{"compound": "Zr3Ga5", "space_group": "Cmcm", "system": "r2SCAN structure, axes b < a < c", "method": "LAK + Boltzmann transport with a constant mean free path", "remark": "the same calculation in r2SCAN missed its lab check", "ordinary R_H at 295 K (H ∥ a, low-field limit, negative if electron-like) [×10⁻¹⁰ m³/C]": 8.97, "initial slope dρ_H/dB of the ordinary Hall resistivity for B ∥ b at 295 K (negative if electron-like) [×10⁻¹⁰ m³/C]": 4.92, "low-field ordinary Hall coefficient R_H at 295 K for B ∥ c [×10⁻¹⁰ m³/C]": 4.87, "ordinary R_H at 295 K (low-field limit, directional average, negative if electron-like) [×10⁻¹⁰ m³/C]": 6.25}